First-principles data

r2SCAN+U gives Sr2LaPuO6 (space group P21/c) a sizes of spin moments (with spin-orbit coupling, Pu) of 2.60 μB. r2SCAN meta-GGA gives Pt12Mn3Si (space group P4/mmm) a sizes of spin moments (with spin-orbit coupling, Mn) of 4.07 μB and a net spin moment (with spin-orbit coupling) of 13.84 μB per formula unit. r2SCAN+rVV10 predicts that BiEu2K2Sb (space group P4mm) has a sizes of spin moments (with spin-orbit coupling, Eu) of 6.88 μB and a net spin moment (with spin-orbit coupling) of 13.97 μB per formula unit. r2SCAN+U gives Np3PbK4O12 (space group Im-3m) a sizes of spin moments (with spin-orbit coupling, Np) of 0.90 μB. r2SCAN meta-GGA gives IrCoWV (space group Pmmm) a sizes of spin moments (with spin-orbit coupling, Co) of 1.03 μB. r2SCAN+U gives NiSr2PoO6 (space group C2/m) a sizes of spin moments (with spin-orbit coupling, Ni) of 1.65 μB. r2SCAN meta-GGA predicts that PtNp (space group Cmcm) has a sizes of spin moments (with spin-orbit coupling, Np) of 3.43 μB. r2SCAN+U gives MnHg2F8 (space group C2/m) a sizes of spin moments (with spin-orbit coupling, Mn) of 2.50 μB and a net spin moment (with spin-orbit coupling) of 3.00 μB per formula unit. r2SCAN+U predicts that Cu2TlO2 (space group Imma) has a sizes of spin moments (with spin-orbit coupling, O) of 0.16 μB. r2SCAN+rVV10 predicts that WCu3Te4 (space group P-43m) has a sizes of spin moments (with spin-orbit coupling, W) of 0.43 μB and a net spin moment (with spin-orbit coupling) of 0.74 μB per formula unit. r2SCAN meta-GGA gives Fe4HfGe6 (space group I-42m) a sizes of spin moments (with spin-orbit coupling, Fe) of 0.94 μB. r2SCAN+U gives W3CuY4Ba8O24 (space group I4/mmm) a sizes of spin moments (with spin-orbit coupling, Cu) of 0.71 μB. r2SCAN+U+rVV10 gives Mn2Fr3Cl8 (space group C2/m) a sizes of spin moments (with spin-orbit coupling, Mn) of 4.04 μB and a net spin moment (with spin-orbit coupling) of 9.00 μB per formula unit. r2SCAN meta-GGA gives PtRhLaP2 (space group P4/nmm) a sizes of spin moments (with spin-orbit coupling, Rh) of 0.39 μB. r2SCAN meta-GGA predicts that ThCe4N5 (space group I4/m) has a sizes of spin moments (with spin-orbit coupling, Ce) of 0.65 μB and a net spin moment (with spin-orbit coupling) of 3.19 μB per formula unit. r2SCAN meta-GGA gives Pt8FeMn2 (space group C2/m) a sizes of spin moments (with spin-orbit coupling, Mn) of 3.98 μB, a sizes of spin moments (with spin-orbit coupling, Fe) of 3.48 μB and a net spin moment (with spin-orbit coupling) of 4.28 μB per formula unit. r2SCAN+rVV10 predicts that Cs2NaYbCl6 (space group Fm-3m) has a sizes of spin moments (with spin-orbit coupling, Yb) of 0.82 μB. r2SCAN+rVV10 predicts that PbIn2NpBr8 (space group P2/m) has a sizes of spin moments (with spin-orbit coupling, Np) of 2.87 μB. r2SCAN+rVV10 predicts that Tl2Y2PaSe6 (space group C2/m) has a sizes of spin moments (with spin-orbit coupling, Pa) of 0.88 μB and a net spin moment (with spin-orbit coupling) of 0.93 μB per formula unit. r2SCAN meta-GGA gives Al2Ta2Ti3 (space group R-3m) a sizes of spin moments (with spin-orbit coupling, Ta) of 0.25 μB. r2SCAN meta-GGA predicts that Fe9HfY2 (space group R-3m) has a sizes of spin moments (with spin-orbit coupling, Y) of 0.49 μB, a sizes of spin moments (with spin-orbit coupling, Hf) of 0.65 μB and a net spin moment (with spin-orbit coupling) of 18.90 μB per formula unit. r2SCAN meta-GGA gives Au2Pd3Mn3 (space group Pmmm) a sizes of spin moments (with spin-orbit coupling, Mn) of 4.19 μB and a net spin moment (with spin-orbit coupling) of 4.91 μB per formula unit. r2SCAN+rVV10 gives Pu2PaK3Te6 (space group C2/m) a sizes of spin moments (with spin-orbit coupling, Pa) of 1.10 μB, a sizes of spin moments (with spin-orbit coupling, Pu) of 5.04 μB and a net spin moment (with spin-orbit coupling) of 11.62 μB per formula unit. r2SCAN meta-GGA gives HfCrLiSe4 (space group P2/m) a sizes of spin moments (with spin-orbit coupling, Cr) of 2.93 μB. r2SCAN+rVV10 gives PuAgNaI6 (space group P312) a sizes of spin moments (with spin-orbit coupling, Pu) of 4.14 μB. r2SCAN meta-GGA gives AlPtCe (space group Pnma) a sizes of spin moments (with spin-orbit coupling, Ce) of 0.90 μB and a net spin moment (with spin-orbit coupling) of 1.08 μB per formula unit. r2SCAN+rVV10 gives SnMnCuTe3 (space group P21/m) a sizes of spin moments (with spin-orbit coupling, Mn) of 4.22 μB and a net spin moment (with spin-orbit coupling) of 4.33 μB per formula unit. r2SCAN meta-GGA gives TcThAsN (space group P4/nmm) a sizes of spin moments (with spin-orbit coupling, Tc) of 0.78 μB and a net spin moment (with spin-orbit coupling) of 0.83 μB per formula unit. r2SCAN+rVV10 gives ULiI4Br2 (space group C2/m) a sizes of spin moments (with spin-orbit coupling, U) of 1.19 μB. r2SCAN meta-GGA predicts that Sc3ZrSn2 (space group P-4m2) has a sizes of spin moments (with spin-orbit coupling, Zr) of 0.58 μB. r2SCAN meta-GGA gives Pt2Fe (space group Cmcm) a sizes of spin moments (with spin-orbit coupling, Fe) of 3.38 μB, a sizes of spin moments (with spin-orbit coupling, Pt) of 0.35 μB and a net spin moment (with spin-orbit coupling) of 3.95 μB per formula unit. r2SCAN+rVV10 gives V2PaK3Se6 (space group C2/m) a sizes of spin moments (with spin-orbit coupling, V) of 2.41 μB.